| compound | symmetry | system | expt. | functional | remark | result |
|---|---|---|---|---|---|---|
| rhombohedral ordered Sn0.5Ge0.5Se(11-20) | No. 160 | 4.1 Å thick film | - | HSE06@PBE | - | calculated smallest direct gap 1.966 eV |
| orthorhombic Ag2 La1(110) | No. 74 | 6.0 Å thick film | - | DFT (PBEsol) | - | mean distance to the nearest neighbour 2.864 Å; distance between the film's outermost nuclei 5.292 Å; shortest distance between two atoms 2.757 Å |
| monoclinic Al4 Bi1 Ni8 Sb3 | No. 8 | - | - | PET-OMat-S (machine-learned potential) | - | bulk modulus 115 GPa |
| hexagonal Re(0001) | No. 194 | 6.7 Å thick film | bulk Re (phase not stated): band gap 0 eV (a metal, no gap) | DFT (PBE) | - | calculated band gap 0.0 eV |
| trigonal Mo1 N2 Ti1(10-10) | No. 164 | 9.8 Å thick film | - | DFT (PBEsol) | - | work function 4.3 eV |
| monoclinic Al1 N6 Sc3 Y2 | No. 12 | - | - | DFT-LDA | doubtful: it includes the strain energy of another functional's geometry | energy of formation -2.2 eV per atom |
| tetragonal B1 S4 V1(100) | No. 82 | 10.1 Å thick film | - | DFT (PBEsol) | - | electron affinity 5.1 eV |
| hexagonal ordered W0.5Mo0.5Se2 | No. 187 | neutral Mo vacancy (VMo), 24-atom cell, chemical potentials of the pure elements | - | SCAN | doubtful: it includes the strain energy of another functional's geometry | defect formation energy 5.5 eV |
| CoNi2Al3 | P-3m1 | (10-10) surface, 7.0 Å film | - | r2SCAN meta-GGA | doubtful: it includes the strain energy of another functional's geometry | surface energy 2.2 J/m² |
| ScAu3 | P63/mmc | - | - | DFT-LDA | - | volume 17 Å³ per atom |
| monoclinic Al1 As4 Ga1 In2(010) | No. 8 | 10.4 Å thick film | - | HSE06@PBE | - | calculated smallest direct gap 1.570 eV |
| In3AsSb2 | Imm2 | (010) surface, 20.3 Å film | - | PBE+D3(BJ) | - | electron affinity 4.4 eV |
| beta-Sn3N4 | P63/m | - | - | DFT (PBEsol) | without LO-TO splitting | top optical phonon 764 cm⁻¹ |
| Li2MnF4 | Cmmm | neutral Mn-on-Li antisite, 28-atom cell | - | DFT (PBEsol) | - | net spin moment of the cell 24 μB; largest spin moment on one atom 4.538 μB |
| monoclinic ordered Ge0.5Si0.5O2(001) | No. 5 | 19.0 Å thick film | - | r2SCAN meta-GGA | - | electron affinity 4.8 eV |
| monoclinic Al1 Ga2 O6 Sc1 | No. 8 | neutral Ga vacancy (VGa) (site 1 of 2), 30-atom host supercell | - | DFT-LDA | - | calculated gap between filled and empty levels 0.000 eV |
| Sn3GeO8 | Cmmm | neutral Sn vacancy (site 1 of 2), 24-atom cell | - | r2SCAN meta-GGA | - | calculated gap between filled and empty levels 0.000 eV |
| orthorhombic Co2 Fe1 Mn1 Ni4 | No. 25 | - | - | r2SCAN meta-GGA | - | density of states within about 0.4 eV of the Fermi level 0.653 states/eV per atom; spin polarisation near the Fermi level -50.15 %; largest spin moment on one atom 3.418 μB |
| trigonal Pt6 S1 Se5 Te6 | No. 157 | - | - | rev-vdW-DF2 | - | calculated band gap 0.0 eV |
| trigonal Be1 S3 Zn2(11-20) | No. 156 | 5.5 Å thick film | - | DFT (PBEsol) | - | calculated smallest direct gap 2.558 eV |
| In2S3 | R-3c | (10-11) surface, 5.5 Å film | - | PET-MAD-S 1.6 (machine-learned potential) | - | surface energy 0.4 J/m² |
| monoclinic Al2 As3 Ga1 In1 Sb1(010) | No. 8 | 8.3 Å thick film | - | PBE0@PBE | - | ionization potential 5.7 eV |
| tetragonal Bi1 Ca2 P1 Sr1(110) | No. 123 | 12.3 Å thick film | - | DFT (PBE) | - | ionization potential 3.6 eV |
| MgCd4Se5 | I-4m2 | - | - | MACE-MPA-0 (machine-learned potential) | - | bulk modulus 40 GPa |